Si(100)-(2×1), with one OH and one H on each dimer, and every OH on the same side of the row, band of the Si-O stretch of O bonded to Hf and Si (mixed with the Hf-O stretch of O bonded to Hf and Si; one mode per cell) at the reacting site after the step O-H* + Hf(NEtMe)4 → O-Hf(NEtMe)3* + HNEtMe, 1.2 nm² cell by GGA-PBEsol (remark: not checked against measurements; the product may have lower forms; rough, from few k-points) -> in-plane IR intensity per cell (x + y) 160 km/mol
α-cristobalite SiO2(101) with 4.9 single silanols per nm², band of the C-C stretch of CH bonded to two C (mixed with the skeletal bend at CH bonded to two C; bend of CH bonded to two C; the 4th highest in wavenumber of 4 such; one mode per cell) at the reacting site after the step O-H* + SiPh(OMe)3 → O-SiPh(OMe)2* + MeOH, 1.6 nm² cell by GGA-PBEsol (remark: not checked against measurements; the product may have lower forms) -> IR intensity per cell with the field normal to the surface 0.6 km/mol
(0001)-oriented β-Si3N4 with 6.0 NH2 and 6.0 NH surface species per nm², band of the rock of CH3 bonded to Si (the 3rd highest in wavenumber of 3 such; 2 modes per cell) at the reacting site after the step N-H* + SiMe3Cl → N-SiMe2Cl* + CH4, supercell cross-section 1.5 nm² by GGA-PBEsol (remark: not checked against measurements; the product may have lower forms; rough, from few k-points) -> in-plane IR intensity per cell (x + y) 120 km/mol